First-principles data

crystal, space group, system, functional, remark, result
Hf2CrSi2, P4/mbm, "Cu substituting for Cr, 1 in 6", N12, -, density of electronic states g(E) within roughly 0.4 eV on either side of the Fermi level 0.521 states/eV per atom
ordered Zr0.5Ti0.5Te2, "P2/m, monoclinic", "neutral zirconium antisite on the titanium site, 24-atom simulation cell, with respect to the elemental phases", LDA, -, E_form -0.6 eV
TaN, P-62m, "Ru substituting for Ta (6-fold site), 1 in 18", r²SCAN, "doubtful: the cells may differ in a second way, such as a distortion that only some of them made, so their differences needn't come from the stated change", "⟨d_NN⟩ (dopant site, 6-fold coordination) 2.293 Å"
Mg5Pd4Ni, P4/mmm, "Fe substituting for Pd (next to 8 Mg, 1 Ni and 5 Pd), 1 in 16", PBEsol, -, substitution energy 2.6 eV
Sr2SiO4, Fddd, "(001) surface, 6.4 Å film", HSE06, -, EA 2.0 eV
Nb8FeS9, "R3m, rhombohedral", pair in the close arrangement, PBEsol, -, density of electronic states g(E) within roughly 0.4 eV on either side of the Fermi level 0.560 states/eV per atom; spin polarisation near the Fermi level -3.22 %; total spin moment m_s of the cell 2.383 μB; max. atomic spin moment m_s 2.315 μB
Hf4S3Se4Te, P3m1, "Zr substituting for Hf (site 2 of 4), 25% Zr", r2SCAN+D3(BJ), -, "a-axis lattice constant 3.737 Å; c-axis lattice parameter 24.66 Å; ⟨d_NN⟩ (dopant site, 6-fold coordination) 2.629 Å; lattice volume change on a per-atom basis 0.416 %"
BaIr4Si4, I4/m, "Sb substituting for Si, 1 in 12", HSE03, -, density of electronic states g(E) within roughly 0.4 eV on either side of the Fermi level 0.251 states/eV per atom
Y2Pt2In3, "C2/m, monoclinic", -, HISS+SOC, -, computed energy band gap 0.0 eV
Y6Rh5Pd, "Cmmm, orthorhombic", -, PBEsol, -, θ_D from elastic constants 258.5 K
Rh3NiGa2, "P4/mmm, tetragonal", "lead at the gallium position, 1 out of 8", v2-sregTM, -, density of electronic states g(E) within roughly 0.4 eV on either side of the Fermi level 0.618 states/eV per atom; spin polarisation near the Fermi level -35.20 %; total spin moment m_s of the cell 5.7 μB; max. atomic spin moment m_s 0.889 μB
Ta2Te3, -, "neutral tellurium vacancy defect (site 3 of 3) in a sheet, supercell size: 30 atoms", HSE06, -, work function φ 4.4 eV
Mo2PtC, "P-3m1, trigonal", -, r²SCAN, -, density of electronic states g(E) within roughly 0.2 eV on either side of the Fermi level 0.705 states/eV per atom; avg. Fermi velocity v_F 4.411 10⁵ m/s
Hf4Ti3C3N4, "R3m, rhombohedral", "manganese at the titanium position (site 2 of 3), with 16.7% manganese", r²SCAN, -, density of electronic states g(E) within roughly 0.4 eV on either side of the Fermi level 0.286 states/eV per atom; spin polarisation near the Fermi level 11.66 %; total spin moment m_s of the cell 4.626 μB; max. atomic spin moment m_s 4.108 μB
CrIr3, "Pm-3m, cubic", "niobium at the chromium position, 1 out of 8", BEEF-vdW, -, density of electronic states g(E) within roughly 0.4 eV on either side of the Fermi level 0.784 states/eV per atom; spin polarisation near the Fermi level 36.57 %; max. atomic spin moment m_s 1.894 μB
ordered Hf1.5Zr0.5Pd, "P4mm, tetragonal", "(110) slab, 9.3 Å slab", optB88-vdW, -, density of electronic states g(E) within roughly 0.2 eV on either side of the Fermi level 0.884 states/eV per atom
GaBP2, P3m1, -, PET-OMat-S+D3(BJ) (machine-learned potential), -, min. optical phonon freq. at Γ (imag. as negative) 60.31 cm⁻¹
lithium, -, "(0001)-oriented film, thickness of about 15 Å, with substitution of the outermost Li by Mg", PBEsol, -, computed energy band gap 0.0 eV
Zr2Pt2GaSb, "I-42d, tetragonal", "(110) slab, 8.8 Å slab", PET-OMAD-S (machine-learned potential), -, surface energy 1.7 J/m^2
Ag2GaAlO4, "I-4, tetragonal", -, r²SCAN, doubtful: the cell is unstable against strain in DFT, elastic modulus C44 16.72 GPa; Poisson's ratio from the Hill-averaged bulk and shear moduli 0.421; longitudinal acoustic velocity (polycrystalline average) 5.005 km/s; transverse sound velocity v_t of the polycrystalline aggregate 1.849 km/s; θ_D from elastic constants 264.9 K
AgCdInSe3, Cm, "Al substituting for Cd, 1 in 6", PBEsol, doubtful, substitution energy -0.1 eV
Li2In4Bi2SeS3, "C2, monoclinic", -, PBEsol, doubtful, density of electronic states g(E) within roughly 0.4 eV on either side of the Fermi level 0.123 states/eV per atom
Sn2Ge5Si5, "P-4m2, tetragonal", "gallium at the tin position, 1 out of 4", PBEsol, -, substitution energy -0.1 eV
Sc5Bi, "Cmmm, orthorhombic", "(010) slab, 13.9 Å slab", PBEsol, -, surface energy 1.5 J/m^2